DFT results

crystal; symmetry; system; method; result; experiment
La2AgAuIn2Ga4; C2, monoclinic; -; vdW-DF-C09; N(E) within ~0.2 eV of EF 0.312 states/eV per atom; -
WPt2; I4/mmm, tetragonal; -; r2SCAN meta-GGA; "N(E) within ~0.2 eV of EF 0.492 states/eV per atom; average Fermi velocity 2.591 10⁵ m/s"; -
BaPtZnGe2; I-4m2; -; HSE03+SOC; N(E) within ~0.2 eV of EF 0.358 states/eV per atom; -
NbMnRuIr; F-43m; +1% biaxial strain in the (111) plane, other dimensions held; HSE06 hybrid DFT; "N(E) within ~0.2 eV of EF 0.117 states/eV per atom; spin polarization near the Fermi level -5.84 %; largest on-site spin moment 4.306 μB; total energy per atom referenced to zero strain 5.186 meV per atom; half-trace of the in-plane stress tensor (compression negative) 5.420 GPa"; -
MgAgZn2; P4/mmm; on the lattice of MgPdZn2; DFT-LDA; "N(E) within ~0.2 eV of EF 0.289 states/eV per atom; average Fermi velocity 11.56 10⁵ m/s"; -
AgCuHgPbTe4; I-4, tetragonal; -; vdW-DF3-opt1; N(E) within ~0.2 eV of EF 0.312 states/eV per atom; -
HfMoSi; Ima2, orthorhombic; -; r2SCAN meta-GGA; "N(E) within ~0.2 eV of EF 0.525 states/eV per atom; orientationally averaged unscreened plasma frequency 2.353 eV; ρ × λ (directional average) 28.51 10⁻¹⁶ Ω m²"; -
Ca2RhNiZn; Imm2, orthorhombic; under 3 GPa; DFT (PBEsol); N(E) within ~0.2 eV of EF 0.434 states/eV per atom; -
CaAg2Cu4; I4/mmm, tetragonal; -; r2SCAN+D4; N(E) within ~0.2 eV of EF 0.321 states/eV per atom; -
RhAl5; P-62m, hexagonal; -; DFT (PBEsol); "N(E) within ~0.2 eV of EF 0.553 states/eV per atom; orientationally averaged unscreened plasma frequency 5.529 eV; in-plane Drude plasma frequency 5.823 eV; ρ × λ (directional average) 9.608 10⁻¹⁶ Ω m²; in-plane ρλ product 8.518 10⁻¹⁶ Ω m²; ρλ figure of merit for c-axis transport 12.91 10⁻¹⁶ Ω m²"; -
Mg2ScAl; P4/mmm; -; r2SCAN meta-GGA; "N(E) within ~0.2 eV of EF 0.518 states/eV per atom; average Fermi velocity 5.718 10⁵ m/s"; -
Nb2Pd; P4/nmm, tetragonal; constrained to the V2Pd lattice; MS-B86bl; N(E) within ~0.2 eV of EF 0.684 states/eV per atom; -
Ti2TaIr; P4_2/mmc, tetragonal; -; r2SCAN meta-GGA; N(E) within ~0.2 eV of EF 0.968 states/eV per atom; -
Hf3NbCN3; Immm, orthorhombic; constrained to the Hf3ZrCN3 lattice; HSE06 hybrid DFT; N(E) within ~0.2 eV of EF 0.245 states/eV per atom; -
Zr5Hg; P4/mmm, tetragonal; -; rev-vdW-DF2; N(E) within ~0.2 eV of EF 1.096 states/eV per atom; -
Pt; -; (110) in-plane biaxial strain of +0.5%; r2SCAN meta-GGA; "N(E) within ~0.2 eV of EF 1.749 states/eV per atom; average Fermi velocity 4.364 10⁵ m/s; orientationally averaged unscreened plasma frequency 8.808 eV; ρ × λ (directional average) 3.617 10⁻¹⁶ Ω m²; total energy per atom referenced to zero strain 0.654 meV per atom; half-trace of the in-plane stress tensor (compression negative) 1.409 GPa"; unstrained Pt (Fm-3m): plasma energy 6.6 eV (300 K, infrared Drude fit)